DFT results

the reaction N2H4* → NH2NH* + H* on Rh(211) precovered with 1.7 (Cp) per nm², 1.78 nm² cell
functional: r²SCAN+rVV10//rev-vdW-DF2
remark: the same calculation in rev-vdW-DF2 missed its lab check on clean surfaces' barriers; the search may have missed a lower arrangement of the layer; the slab's lower magnetic state isn't used; the clean surface's cell may differ in width
change in apparent activation energy relative to the clean surface, both measured from the gas phase: 0.22 eV

reaction C2H2* → 2 CH* on Al-terminated θ-CuAl2(001) precovered with 5.5 N per nm², 1.46 nm² cell
functional: rev-vdW-DF2
remark: this method missed its lab check on clean surfaces' barriers; the barrier may be too high, as the path starts above the reactants' lowest state; the surface itself rearranges; the layer rearranges into a higher form than its reference, and a lower one may exist
change in apparent activation energy relative to the clean surface, both measured from the gas phase: -0.15 eV

decomposition of adsorbed Si2Cl6 to adsorbed SiCl2SiCl3 and adsorbed Cl on silicon-terminated C54 TiSi2(111) with 5.1 preadsorbed iodine atoms per square nanometer, 1.36 nm² cell
functional: r²SCAN+rVV10//rev-vdW-DF2
remark: the same calculation in rev-vdW-DF2 missed its lab check on clean surfaces' barriers; the layer rearranges into a higher form than its reference, and a lower one may exist; only an estimate, as no saddle converged; it binds differently on the clean surface
change in apparent activation energy relative to the clean surface, both measured from the gas phase: 1.99 eV

H loss from N(CH3)2* to give CH3NCH2* and H* on the Si-terminated (110) facet of Mo3Si already carrying 11.8 O adatoms per nm², 1.35 nm² cell
functional: rev-vdW-DF2
remark: this method missed its lab check on clean surfaces' barriers; the layer has a lower arrangement that the search missed; the surface itself rearranges
change in apparent activation energy relative to the clean surface, both measured from the gas phase: -0.14 eV

the reaction Ir(MeCp)(chd)* → Ir(cyclo[C(CH2)CHCHCHCH])(chd)* + H* on Ir(211) precovered with 7.7 NH per nm², 1.82 nm² cell, chd: 1,3-cyclohexadiene
functional: RPBE//rev-vdW-DF2
remark: it binds differently on the clean surface
change in apparent activation energy relative to the clean surface, both measured from the gas phase: 2.86 eV

the reaction MoCp2Cl2* + O* → MoCpCl2* + cyclo[CH(O)CHCHCHCH]* on Mo(110) precovered with 9.1 O per nm², 1.75 nm² cell
functional: optB88-vdW//rev-vdW-DF2
remark: the same calculation in rev-vdW-DF2 missed its lab check on clean surfaces' barriers; the barrier may be far too high, as the path may not begin at the reactant's lowest pose; the clean surface was searched harder than the layer; only an estimate, as no saddle converged; it binds differently on the clean surface; the clean surface's cell may differ in width; the clean surface's value is doubtful
change in apparent activation energy relative to the clean surface, both measured from the gas phase: 1.14 eV

elementary step CH3OH* → CH2OH* + H* on EtCp-covered Ru(10-15) (1.8 EtCp nm⁻²), 1.69 nm² cell
functional: r²SCAN+rVV10//rev-vdW-DF2
remark: the same calculation in rev-vdW-DF2 missed its lab check on clean surfaces' barriers; the clean surface's cell may differ in width
change in apparent activation energy relative to the clean surface, both measured from the gas phase: 0.49 eV

the reaction Al(C2H5)3* → Al(C2H5)2* + C2H5* on Al/Rh-terminated RhAl(110) precovered with 5.9 Cl per nm², 1.01 nm² cell
functional: RPBE//rev-vdW-DF2
remark: the saddle has no imaginary mode on a rigid slab; the layer rearranges into a higher form than its reference, and a lower one may exist; it binds differently on the clean surface
change in apparent activation energy relative to the clean surface, both measured from the gas phase: 0.78 eV

H loss from SiH4* to give SiH3* and H* on the Si-terminated (10-12) facet of TaSi2 already carrying 19.6 F adatoms per nm², 1.53 nm² cell
functional: r²SCAN+rVV10//rev-vdW-DF2
remark: the same calculation in rev-vdW-DF2 missed its lab check on clean surfaces' barriers; the layer has a lower arrangement that the search missed; the surface itself rearranges; may include a further rebuilding of the surface; only an estimate, as no saddle converged; a reactant or product has no intact minimum; it binds differently on the clean surface
change in apparent activation energy relative to the clean surface, both measured from the gas phase: 3.05 eV

surface reaction TaF5* → TaF4* + F* on aluminum-terminated Al3Ta(110) precovered with 7.2 CH3/nm², 1.4 nm² cell
functional: optB88-vdW//rev-vdW-DF2
remark: the same calculation in rev-vdW-DF2 missed its lab check on clean surfaces' barriers; the layer has a lower arrangement that the search missed; the saddle has no imaginary mode on a rigid slab; the layer rearranges into a lower form than its reference
change in apparent activation energy relative to the clean surface, both measured from the gas phase: 1.98 eV

reaction Si2H6* → 2 SiH3* on Si-terminated CoSi2(111) precovered with 1.3 iPr-amd per nm², 1.49 nm² cell, iPr-amd: N,N'-diisopropylacetamidinate
functional: rev-vdW-DF2
remark: this method missed its lab check on clean surfaces' barriers; the clean surface's cell may differ in width
change in apparent activation energy relative to the clean surface, both measured from the gas phase: 0.31 eV

reaction Co(Me-amd)2* → Co(CH3NC(CH3)NCH2)(Me-amd)* + H* on Co/Si-terminated CoSi(100) precovered with 5.1 CH3 per nm², 1.56 nm² cell, Me-amd: N,N'-dimethylacetamidinate
functional: rev-vdW-DF2
remark: this method missed its lab check on clean surfaces' barriers; the clean surface was searched harder than the layer; it binds differently on the clean surface
change in apparent activation energy relative to the clean surface, both measured from the gas phase: 2.24 eV

reaction RuCl4* + Al* -> RuCl3* + AlCl* on aluminum-terminated RuAl(100) precovered with 14.9 Al/nm², 1.07 nm² cell
functional: r²SCAN+rVV10//rev-vdW-DF2
remark: the same calculation in rev-vdW-DF2 missed its lab check on clean surfaces' barriers; the layer is metastable; the clean surface's value is doubtful; the barrier may be too low, as DFT didn't follow the whole path; only an estimate, as no saddle converged; further bonds break past the saddle
change in apparent activation energy relative to the clean surface, both measured from the gas phase: 0.06 eV

reaction Ni(iPr-amd)2* → Ni(iPr-amd)* + iPr-amd* on Ni/Si-terminated NiSi(111) precovered with 2.6 H per nm², 1.54 nm² cell, iPr-amd: N,N'-diisopropylacetamidinate
functional: RPBE//rev-vdW-DF2
remark: the layer rearranges into a higher form than its reference, and a lower one may exist; the clean surface was searched harder than the layer; it binds differently on the clean surface; the clean surface's value is doubtful
change in apparent activation energy relative to the clean surface, both measured from the gas phase: -0.60 eV